DFT results

When F-doped amorphous Ga-Zn-O (one F_O, Ga:Zn = 1:1) (O site, originally CN = 4 with r(Ga–O) = 1.85, 1.89 Å and r(Zn–O) = 2.12, 2.25 Å) is calculated with DD-PBE0 (remark: a learned potential made the glass; not checked against measurements; one site in one model), the Fermi level, counted upwards from the conduction band minimum, at which the ion takes two electrons and parts into a neutral O vacancy and a distant ion (charge +1) is -0.27 eV.
When F on O's site in amorphous In-Ga oxide (In:Ga = 1:2) (at an O site originally bonded to Ga at 1.81 Å, Ga at 1.86 Å, In at 2.06 Å) is calculated with HSE06 (relaxed in HSE06) (remark: a learned potential made the glass; not checked against measurements; one site in one model), the Fermi level, counted upwards from the conduction band minimum, at which the ion takes two electrons and parts into a neutral O vacancy and a distant ion (charge +1) is 0.29 eV.
When fluorine substituting for oxygen in amorphous indium gallium zinc oxide (In:Ga:Zn = 5:1:3) (original local environment of the O site: 1 Ga at 1.92 Å, 1 Zn at 2.14 Å, 2 In at 2.26 and 2.28 Å) is calculated with DD-PBE0 (remark: a learned potential made the glass; not checked against measurements; one site in one model), the Fermi level, counted upwards from the conduction band minimum, at which the ion takes two electrons and parts into a neutral O vacancy and a distant ion (charge +1) is 0.61 eV.
When Cl on O's site in amorphous InGaZnO4 (cooled at 3 K/ps) (at an O site originally bonded to Ga at 1.84 Å, In at 2.06 Å, In at 2.12 Å) is calculated with HSE (remark: a learned potential made the glass; not checked against measurements; one site in one model), the Fermi level, counted upwards from the conduction band minimum, at which the ion takes two electrons and parts into a neutral O vacancy and a distant ion (charge +1) is 0.27 eV.
When chlorine substituting for oxygen in amorphous indium gallium zinc oxide (In:Ga:Zn = 2:1:2) (oxygen site, original nearest neighbors: Ga 1.80 Å, Zn 1.96 Å, In 2.10 Å) is calculated with HISS (remark: a learned potential made the glass; not checked against measurements; one site in one model), the Fermi level, counted upwards from the conduction band minimum, at which the ion takes two electrons and parts into a neutral O vacancy and a distant ion (charge +1) is 0.14 eV.
When F on O's site in amorphous In-Ga-Zn oxide (In:Ga:Zn = 3:2:1) (at an O site originally bonded to Zn at 2.01 Å, In at 2.04 Å, In at 2.10 Å) is calculated with HISS (remark: a learned potential made the glass; not checked against measurements; one site in one model), the Fermi level, counted upwards from the conduction band minimum, at which the ion takes two electrons and parts into a neutral O vacancy and a distant ion (charge +1) is 0.34 eV.
We ran DD-PBE0 on F-doped amorphous In-Ga-O (one F_O, In:Ga = 1:1) (at an O site with original bond lengths of 1.84 and 1.84 Å (Ga–O) and 2.18 Å (In–O)) (remark: a learned potential made the glass; not checked against measurements; one site in one model; includes a lasting rearrangement of the glass) and found that its Fermi level, counted upwards from the conduction band minimum, at which the ion takes two electrons and parts into a neutral O vacancy and a distant ion (charge +1) is 0.24 eV.
When fluorine substituting for oxygen in amorphous indium gallium zinc oxide (In:Ga:Zn = 1:3:2) (first shell of the O site before the defect is introduced: Ga at 1.85 Å, In at 2.09 and 2.09 Å) is calculated with DD-PBE0 (remark: a learned potential made the glass; not checked against measurements; one site in one model), the Fermi level, counted upwards from the conduction band minimum, at which the ion takes two electrons and parts into a neutral O vacancy and a distant ion (charge +1) is -0.22 eV.
When F-doped amorphous In-Zn-O (one F_O, In:Zn = 2:1) (in place of an O atom that was bonded to four In atoms at 2.05, 2.10, 2.20 and 2.34 Å) is calculated with DD-PBE0 (remark: a learned potential made the glass; not checked against measurements; one site in one model), the Fermi level, counted upwards from the conduction band minimum, at which the ion takes two electrons and parts into a neutral O vacancy and a distant ion (charge +1) is 0.60 eV.
When fluorine substituting for oxygen in amorphous indium gallium zinc oxide (In:Ga:Zn = 1:2:1) (at the oxygen position bound to zinc at 1.93, 1.94 and 2.01 Å and to gallium at 2.02 Å before defect formation) is calculated with DD-PBE0 (remark: a learned potential made the glass; not checked against measurements; one site in one model), the Fermi level, counted upwards from the conduction band minimum, at which the ion takes two electrons and parts into a neutral O vacancy and a distant ion (charge +1) is 0.30 eV.
We ran DD-PBE0 on Cl-doped amorphous Ga-Zn-O (one Cl_O, Ga:Zn = 1:2) (O site with d(O–Ga) = 1.89 Å and d(O–Zn) = 1.96, 2.01, 2.02 Å in the defect-free cell) (remark: a learned potential made the glass; not checked against measurements; one site in one model) and found that its Fermi level, counted upwards from the conduction band minimum, at which the ion takes two electrons and parts into a neutral O vacancy and a distant ion (charge +1) is -0.20 eV.
When F-doped amorphous In-Ga-O (one F_O, In:Ga = 1:5) (at an O site with original Ga–O bond lengths of 1.84, 1.90 and 1.98 Å) is calculated with HSE (remark: a learned potential made the glass; not checked against measurements; one site in one model), the Fermi level, counted upwards from the conduction band minimum, at which the ion takes two electrons and parts into a neutral O vacancy and a distant ion (charge +1) is 0.47 eV.
We ran r²SCAN on Cl-doped amorphous Ga-Zn-O (one Cl_O, Ga:Zn = 2:1) (at an O site with original bond lengths of 1.82 and 1.84 Å (Ga–O) and 1.95 Å (Zn–O)) (remark: a learned potential made the glass; not checked against measurements; one site in one model) and found that its Fermi level, counted upwards from the conduction band minimum, at which the ion takes two electrons and parts into a neutral O vacancy and a distant ion (charge +1) is 0.10 eV.
When Cl on O's site in amorphous In-Zn oxide (In:Zn = 1:2) (at an O site originally bonded to Zn at 1.92 Å, Zn at 1.99 Å, Zn at 2.08 Å, In at 2.10 Å) is calculated with HISS (remark: a learned potential made the glass; not checked against measurements; one site in one model), the Fermi level, counted upwards from the conduction band minimum, at which the ion takes two electrons and parts into a neutral O vacancy and a distant ion (charge +1) is 0.33 eV.
We ran HSE on fluorine substituting for oxygen in amorphous indium gallium zinc oxide (In:Ga:Zn = 10:1:1) (O site with d(O–Zn) = 2.03 Å and d(O–In) = 2.13, 2.16, 2.37 Å in the defect-free cell) (remark: a learned potential made the glass; not checked against measurements; one site in one model; includes a lasting rearrangement of the glass) and found that its Fermi level, counted upwards from the conduction band minimum, at which the ion takes two electrons and parts into a neutral O vacancy and a distant ion (charge +1) is 0.64 eV.
When fluorine substituting for oxygen in amorphous indium gallium zinc oxide (In:Ga:Zn = 2:1:3) (first shell of the O site before the defect is introduced: Zn at 1.89 Å, In at 2.05 and 2.12 Å) is calculated with HSE06 (relaxed in HSE06) (remark: a learned potential made the glass; not checked against measurements; one site in one model), the Fermi level, counted upwards from the conduction band minimum, at which the ion takes two electrons and parts into a neutral O vacancy and a distant ion (charge +1) is 0.92 eV.